First-principles data

DFT (PBEsol) gives the P21/c monoclinic phase of Hf<sub>0.5</sub>Zr<sub>0.5</sub>O<sub>2</sub> with Ga dopants at 12.5% of cation sites and charge-neutralizing O vacancies at 3.12% of sites (polar-phase (001) in-plane lattice, ε<sub>∥</sub> = 0%, this phase in its lowest-energy epitaxial orientation, single quasirandom Hf<sub>14</sub>Zr<sub>14</sub>Ga<sub>4</sub>O<sub>62</sub> supercell) (remark: not checked against measurements) a mean static relative permittivity at constant strain of 18.9, a static permittivity normal to the film at fixed strain, with its long axis along the film's normal and its twofold axis in the film's plane of 16.5, an average high-frequency dielectric constant ε<sub>∞</sub> of 5.01, a smallest principal component of the clamped static dielectric tensor of 16.4, an ε<sub>2</sub>^S (static, ε<sub>1</sub>^S ≤ ε<sub>2</sub>^S ≤ ε<sub>3</sub>^S, principal values) of 20.0 and a largest principal static dielectric constant at fixed strain of 20.4.
DFT-LDA gives perovskite SrTiO<sub>3</sub>:In,Ta (1 In_Ti + 1 Ta_Ti per 8 f.u.) (clamped single-domain crystal at 0 K, lowest-energy atomic arrangement found, optimized at zero stress, space group Cm, referred to pseudocubic axes a ≤ b ≤ c) (remark: the same calculation in r2SCAN+rVV10 missed its lab check; a very soft mode makes the permittivity uncertain along one axis; functionals give different space groups; the cell is polar, so this may be a frozen ferroelectric's response; omits the quantum motion that keeps real SrTiO3 non-polar) an average static dielectric constant of 401, a static ε<sub>r</sub> (E ∥ a) of 77.4, a static dielectric constant along b of 560 and a static dielectric constant along c of 560.
r2SCAN meta-GGA gives monoclinic (P21/c) Hf0.5Zr0.5O2 with La on 6.25% of the cation sites, Ti on 3.12% of the cation sites and compensating vacancies on 1.56% of the O sites (stress-free, one quasi-random Zr15Hf14La2TiO63 cell) a mean static relative permittivity at constant strain of 20.1, a smallest principal component of the clamped static dielectric tensor of 17.1, an ε<sub>2</sub>^S (static, ε<sub>1</sub>^S ≤ ε<sub>2</sub>^S ≤ ε<sub>3</sub>^S, principal values) of 20.8 and a largest principal static dielectric constant at fixed strain of 22.5.
DFT-LDA predicts that the P21/c monoclinic phase of HfO<sub>2</sub> with Bi dopants at 12.5% of cation sites and charge-neutralizing O vacancies at 3.12% of sites (0 GPa, Hf<sub>28</sub>Bi<sub>4</sub>O<sub>62</sub> quasirandom supercell, single configuration) has a mean static relative permittivity at constant strain of 19.3, a smallest principal component of the clamped static dielectric tensor of 16.2, an ε<sub>2</sub>^S (static, ε<sub>1</sub>^S ≤ ε<sub>2</sub>^S ≤ ε<sub>3</sub>^S, principal values) of 19.4 and a largest principal static dielectric constant at fixed strain of 22.3.
DFT (PBEsol) predicts that a (100) superlattice of anatase TiO2 and GeO2 (1 and 1 cation planes in turn, stress-free, space group P21/m, the ideal anatase cell's axes, single domain at 0 K and fixed strain) (remark: the same calculation in r2SCAN+rVV10 missed its lab check) has an average static dielectric constant of 20.7, a total (electronic + ionic) out-of-plane dielectric constant of 20.7, a static ε<sub>r</sub> (E ∥ a) of 20.7, a static dielectric constant along b of 28.1 and a static dielectric constant along c of 13.2.
r2SCAN meta-GGA predicts that La-Ta co-doped m-HfO<sub>2</sub> (P21/c), 6.25 cat% La and 6.25 cat% Ta (0 GPa, Hf<sub>28</sub>La<sub>2</sub>Ta<sub>2</sub>O<sub>64</sub> quasirandom supercell, single configuration) has a mean static relative permittivity at constant strain of 19.5, a smallest principal component of the clamped static dielectric tensor of 15.8, an ε<sub>2</sub>^S (static, ε<sub>1</sub>^S ≤ ε<sub>2</sub>^S ≤ ε<sub>3</sub>^S, principal values) of 20.3 and a largest principal static dielectric constant at fixed strain of 22.4.
r2SCAN meta-GGA gives polar Pca2₁ Hf<sub>0.5</sub>Zr<sub>0.5</sub>O<sub>2</sub> containing Sr on 3.12% of cation sites together with compensating O-site vacancies on 1.56% of O sites (film orientation (001), 0% biaxial strain, Zr<sub>16</sub>Hf<sub>15</sub>SrO<sub>63</sub> simulation cell, one quasi-random structure) (remark: not checked against measurements) a mean static relative permittivity at constant strain of 23.9, an out-of-plane static dielectric constant at fixed strain of 25.5, an average high-frequency dielectric constant ε<sub>∞</sub> of 4.82, an ε<sub>a</sub> at fixed strain (static, long axis) of 20.8, a static dielectric constant along b at fixed strain of 25.3 and a clamped static relative permittivity along the polar axis c of 25.5.
DFT-LDA gives perovskite-type SrTiO<sub>3</sub> in which hafnium replaces 5 of the titanium atoms in 8 formula units (one SQS supercell relaxed to zero stress, P1 symmetry, a<sub>pc</sub> ≤ b<sub>pc</sub> ≤ c<sub>pc</sub>, monodomain, fixed-strain response at T = 0 K) (remark: the same calculation in r2SCAN+rVV10 missed its lab check; the cell is polar, so this may be a frozen ferroelectric's response; omits the quantum motion that keeps real SrTiO3 non-polar) an average static dielectric constant of 46.8, a static ε<sub>r</sub> (E ∥ a) of 43.6, a static dielectric constant along b of 46.2 and a static dielectric constant along c of 50.6.
HSE06 hybrid DFT predicts that Ga-doped tetragonal (P42/nmc) HfO<sub>2</sub> with Ga on 18.8% of cation sites and compensating vacancies on 4.69% of O sites (0 GPa, Hf<sub>26</sub>Ga<sub>6</sub>O<sub>61</sub> quasirandom supercell, single configuration) (remark: the same calculation in r2SCAN+rVV10 missed its lab check; the tetragonal cell is distorted, and is tetragonal only on average) has a mean static relative permittivity at constant strain of 22.7, a smallest principal component of the clamped static dielectric tensor of 18.4, an ε<sub>2</sub>^S (static, ε<sub>1</sub>^S ≤ ε<sub>2</sub>^S ≤ ε<sub>3</sub>^S, principal values) of 23.4 and a largest principal static dielectric constant at fixed strain of 26.2.
DFT-LDA gives tetragonal (P42/nmc) ZrO<sub>2</sub> doped with 6.25 at.% Ge (cation basis) (0 GPa, Zr<sub>30</sub>Ge<sub>2</sub>O<sub>64</sub> quasirandom supercell, single configuration) (remark: the same calculation in r2SCAN+rVV10 missed its lab check) a mean static relative permittivity at constant strain of 33.5, a smallest principal component of the clamped static dielectric tensor of 23.4, an ε<sub>2</sub>^S (static, ε<sub>1</sub>^S ≤ ε<sub>2</sub>^S ≤ ε<sub>3</sub>^S, principal values) of 35.5 and a largest principal static dielectric constant at fixed strain of 41.7.
r²SCAN+rVV10 gives tetragonal (P42/nmc) Hf<sub>0.5</sub>Zr<sub>0.5</sub>O<sub>2</sub> doped with 6.25 at.% Ti (cation basis) (polar-phase (111) in-plane lattice, ε<sub>∥</sub> = 0%, this phase in its lowest-energy epitaxial orientation, single quasirandom Hf<sub>15</sub>Zr<sub>15</sub>Ti<sub>2</sub>O<sub>64</sub> supercell) (remark: this method missed its lab check; the tetragonal cell is distorted, and is tetragonal only on average) a mean static relative permittivity at constant strain of 52.2, a static permittivity normal to the film at fixed strain, with its fourfold axis at about 55° to the film's normal of 39.1, a smallest principal component of the clamped static dielectric tensor of 18.7, an ε<sub>2</sub>^S (static, ε<sub>1</sub>^S ≤ ε<sub>2</sub>^S ≤ ε<sub>3</sub>^S, principal values) of 45.3 and a largest principal static dielectric constant at fixed strain of 92.7.
DFT (PBEsol) predicts that perovskite SrTiO<sub>3</sub>:Al,Ta (1 Al_Ti + 1 Ta_Ti per 4 f.u.) (lowest arrangement found, stress-free, space group P4/m, pseudocubic axes a ≤ b ≤ c, single domain at 0 K and fixed strain) (remark: the same calculation in r2SCAN+rVV10 missed its lab check; functionals disagree over twofold along one direction; omits the quantum motion that keeps real SrTiO3 non-polar) has an average static dielectric constant of 135, a static ε<sub>r</sub> (E ∥ a) of 71.4, a static dielectric constant along b of 71.4 and a static dielectric constant along c of 261.